We ran PBEsol+DMFT on TaNbRuCu [P2/m, #10] and found that its largest paramagnetic-state d-shell local moment at long times is 0.119 Bohr magnetons, its max. instantaneous d moment is 1.728 Bohr magnetons and its quasi-particle mass in units of the bare band mass is 1.081.

We ran PBEsol+DMFT on ordered RhCd0.5Hg1.5 [Cmmm, #65] and found that its largest paramagnetic-state d-shell local moment at long times is 0.053 Bohr magnetons, its max. instantaneous d moment is 1.065 Bohr magnetons and its quasi-particle mass in units of the bare band mass is 1.138.